[rSCAN] GaAl₅N₆, (101̄0) slab, about 9 Å thick ({11-20} on the underlying hexagonal axes), with Sc for the outermost Al: ionization potential (IP) = 4.01 eV
[PBEsol] (010) In₃PAsSb surface (space group Cm), 4.4 Å film: ionization potential (IP) = 5.08 eV
[PBEsol] (110) HfSiO₄ surface (space group F4̄3m), 11.7 Å film: ionization potential (IP) = 5.50 eV
[optB88-vdW] (001) cotunnite-type SrH₂ surface, 7.2 Å film: ionization potential (IP) = 4.74 eV
[HSE06@PBE] (110) LiGaS₂ surface (space group I4̄2d), 6.0 Å film: ionization potential (IP) = 6.93 eV
[LDA] (110) AlTaO₄ surface (space group C2/m), 7.2 Å film: ionization potential (IP) = 7.50 eV
[PBE0+D3(BJ)] Sc₂F₃Br₃ (space group R3), nanosheet, 1 layer (remark: doubtful): ionization potential (IP) = 7.25 eV
[r²SCAN] (100) MgCd₂S₃ surface (space group Pmn2₁), 4.1 Å film: ionization potential (IP) = 6.48 eV
[PBE] (0001) beta-Si₃N₄ surface (space group P6₃/m), 5.8 Å film: ionization potential (IP) = 6.18 eV
[optB88-vdW] PtS2 (space group P-3m1), sheet, 2 layers: ionization potential (IP) = 5.99 eV
[PBE+D3] PbFCl-type SrFI, nanosheet, 2 layers: ionization potential (IP) = 6.69 eV
[r²SCAN] (100) MgCoO₂ surface (space group Pmn2₁), 4.9 Å film (remark: not the ground state): ionization potential (IP) = 4.02 eV